First-principles data

Q: What does BEEF-vdW give for Ag7Al3 (space group C2/m) (remark: doubtful)?
A: The density of states N(E) averaged over approximately E_F ± 0.2 eV is 0.242 states/eV per atom.

Q: What does GGA-PBEsol give for rhombohedral Sn6AuCu3 (space group R-3m)?
A: The density of states N(E) averaged over approximately E_F ± 0.2 eV is 0.412 states/eV per atom, the G_VRH is 23.29 GPa, the modulus of elasticity (Hill average) is 63.76 GPa, the stiffness matrix element C11 is 109.0 GPa, the stiffness matrix element C12 is 67.78 GPa and the stiffness matrix element C13 is 63.94 GPa.

Task: estimate the r²SCAN result for NiAg5In4 (space group C2/m) (+2.4% biaxial strain in the (001) plane).
Answer: density of states N(E) averaged over approximately E_F ± 0.2 eV 0.424 states/eV per atom and mean in-plane stress σ_∥ (positive = tensile) 2.089 GPa

Q: What does rev-vdW-DF2 give for trigonal ZrHf2Se4Te2 (space group P-3m1)?
A: The density of states N(E) averaged over approximately E_F ± 0.2 eV is 0.218 states/eV per atom.

Task: estimate the GGA-PBEsol result for tetragonal ZrSc2Hg (space group P4/mmm).
Answer: density of states N(E) averaged over approximately E_F ± 0.2 eV 0.993 states/eV per atom and Fermi-surface average of v_F 2.579 10⁵ m/s

Task: estimate the GGA-PBEsol result for tetragonal Pt5Co3 (space group P4/mmm).
Answer: density of states N(E) averaged over approximately E_F ± 0.2 eV 0.992 states/eV per atom, spin polarization P close to the Fermi level -52.85 %, maximum spin magnetic moment on a single atom 1.942 μB and orbital moment of the most magnetic element 0.061 μB

Q: What does optB88-vdW give for tetragonal Ga2ZnTa (space group P4/mmm) (cell parameters taken from TaZnAl2)?
A: The density of states N(E) averaged over approximately E_F ± 0.2 eV is 0.502 states/eV per atom.

Q: What does GGA-PBEsol give for tetragonal IrFe3 (space group P4/mmm)?
A: The density of states N(E) averaged over approximately E_F ± 0.2 eV is 0.761 states/eV per atom, the Fermi-surface average of v_F is 3.131 10⁵ m/s, the spin polarization P close to the Fermi level is -0.10 %, the G_VRH is 101.7 GPa, the modulus of elasticity (Hill average) is 265.2 GPa and the stiffness matrix element C11 is 396.4 GPa.

Task: estimate the r²SCAN result for CaPt2GaSn (space group P4/nmm).
Answer: density of states N(E) averaged over approximately E_F ± 0.2 eV 0.544 states/eV per atom

Task: estimate the HSE result for tetragonal Sn2Pt5 (space group P4/mmm).
Answer: density of states N(E) averaged over approximately E_F ± 0.2 eV 0.156 states/eV per atom, G_VRH 67.50 GPa, modulus of elasticity (Hill average) 181.6 GPa, stiffness matrix element C11 261.7 GPa, stiffness matrix element C12 145.6 GPa and stiffness matrix element C13 174.2 GPa

Task: estimate the r²SCAN result for cubic SnCo4U (space group F-43m) (+1.5% uniaxial strain parallel to [111]).
Answer: density of states N(E) averaged over approximately E_F ± 0.2 eV 1.094 states/eV per atom, elastic strain energy 1.868 meV per atom and uniaxial stress (tension positive) 2.867 GPa

Task: estimate the GGA-PBEsol result for Mn4CoAl5 (space group P4/mmm) (+1% biaxial strain in the (001) plane).
Answer: density of states N(E) averaged over approximately E_F ± 0.2 eV 0.491 states/eV per atom, spin polarization P close to the Fermi level -27.81 %, maximum spin magnetic moment on a single atom 2.224 μB, elastic strain energy 1.348 meV per atom and mean in-plane stress σ_∥ (positive = tensile) 1.758 GPa

Q: What does BEEF-vdW give for orthorhombic Al3Ni3PtCo (space group Amm2) (ε_biax = +0.5% in the (010) plane)?
A: The density of states N(E) averaged over approximately E_F ± 0.2 eV is 0.619 states/eV per atom.

Task: estimate the GGA-PBEsol result for MnPt2Al (space group Cmmm) (remark: not the ground state).
Answer: density of states N(E) averaged over approximately E_F ± 0.2 eV 0.427 states/eV per atom, Fermi-surface average of v_F 4.517 10⁵ m/s, spin polarization P close to the Fermi level -14.37 %, G_VRH 85.99 GPa, modulus of elasticity (Hill average) 225.1 GPa and maximum spin magnetic moment on a single atom 3.613 μB

Task: estimate the vdW-DF result for tetragonal Ta2Se (space group P4/nmm) (ε_biax = -3% in the (001) plane).
Answer: density of states N(E) averaged over approximately E_F ± 0.2 eV 0.716 states/eV per atom

Task: estimate the GGA-PBEsol result for Nb2WCo4Ag (space group Pmmm) (+1.5% uniaxial strain along [100]).
Answer: density of states N(E) averaged over approximately E_F ± 0.2 eV 0.905 states/eV per atom, elastic strain energy 1.426 meV per atom and uniaxial stress (tension positive) 2.608 GPa

Q: What does HSE give for Ca2Ag3Ga (space group R-3m)?
A: The density of states N(E) averaged over approximately E_F ± 0.2 eV is 0.470 states/eV per atom.

Q: What does r²SCAN give for rhombohedral ordered In0.75Al0.25P (space group R-3m) (-1.5% uniaxial strain parallel to [0001])?
A: The density of states N(E) averaged over approximately E_F ± 0.2 eV is 0.440 states/eV per atom, the elastic strain energy is 1.543 meV per atom and the uniaxial stress (tension positive) is -1.393 GPa.

Task: estimate the GGA-PBEsol result for tetragonal PtCoTi6 (space group I4/mmm) (ε_biax = -2% in the (001) plane) (remark: doubtful: the average over energy may be far from the value at the Fermi level itself, and can even change the other way).
Answer: density of states N(E) averaged over approximately E_F ± 0.2 eV 1.185 states/eV per atom

Task: estimate the BEEF-vdW result for tetragonal MgHgCdTe3 (space group I4mm) (under 1 GPa).
Answer: density of states N(E) averaged over approximately E_F ± 0.2 eV 0.409 states/eV per atom

Q: What does optB88-vdW give for tetragonal CuAg7 (space group I4/mmm) (remark: doubtful)?
A: The density of states N(E) averaged over approximately E_F ± 0.2 eV is 0.234 states/eV per atom.

Q: What does r²SCAN give for CaScPb6 (space group P4/mmm) (on the lattice of CaScIn6)?
A: The density of states N(E) averaged over approximately E_F ± 0.2 eV is 0.458 states/eV per atom.

Task: estimate the DFT-LDA result for orthorhombic GaCu2Ni3 (space group Cmmm).
Answer: density of states N(E) averaged over approximately E_F ± 0.2 eV 0.565 states/eV per atom

Q: What does r²SCAN give for Y2ZnIn (space group P4/mmm)?
A: The density of states N(E) averaged over approximately E_F ± 0.2 eV is 0.643 states/eV per atom and the Fermi-surface average of v_F is 3.809 10⁵ m/s.

Q: What does GGA-PBEsol give for Sc3CuO (space group Cmcm) (+2% uniaxial strain along [100])?
A: The density of states N(E) averaged over approximately E_F ± 0.2 eV is 0.884 states/eV per atom, the elastic strain energy is 2.700 meV per atom and the uniaxial stress (tension positive) is 2.796 GPa.

Task: estimate the DFT-LDA result for 2H-NbS2 (ε_biax = +0.75% in the (0001) plane).
Answer: density of states N(E) averaged over approximately E_F ± 0.2 eV 0.936 states/eV per atom

Task: estimate the rSCAN result for trigonal Co2Rh3Ru (space group P3m1).
Answer: density of states N(E) averaged over approximately E_F ± 0.2 eV 1.071 states/eV per atom, spin polarization P close to the Fermi level -17.27 % and maximum spin magnetic moment on a single atom 2.162 μB

Task: estimate the GGA-PBEsol result for orthorhombic CuAgSrBaO4 (space group Pmmm) (shear strain of +1.2% between the [100] and [001] directions).
Answer: density of states N(E) averaged over approximately E_F ± 0.2 eV 0.175 states/eV per atom, elastic strain energy 0.274 meV per atom and shear stress τ 0.498 GPa

Q: What does HSEsol give for tetragonal AlZnMg2 (space group P4mm)?
A: The density of states N(E) averaged over approximately E_F ± 0.2 eV is 0.278 states/eV per atom and the Fermi-surface average of v_F is 12.32 10⁵ m/s.

Q: What does r2SCAN+SOC give for L12 PtFe3 (+4.5% uniaxial strain parallel to [110]) (remark: doubtful: the cells may differ in a second way, such as a distortion that only some of them made, so their differences needn't come from the stated change)?
A: The density of states N(E) averaged over approximately E_F ± 0.2 eV is 0.626 states/eV per atom.

Task: estimate the GGA-PBEsol result for monoclinic Sn6AgNi2 (space group C2/m) (ε_biax = -0.75% in the (001) plane).
Answer: density of states N(E) averaged over approximately E_F ± 0.2 eV 0.415 states/eV per atom, elastic strain energy 0.561 meV per atom and mean in-plane stress σ_∥ (positive = tensile) -0.611 GPa

Q: What does HSEsol+SOC give for orthorhombic CoIr2Nb (space group Ama2) (cell parameters taken from WIr2Co)?
A: The density of states N(E) averaged over approximately E_F ± 0.2 eV is 0.356 states/eV per atom.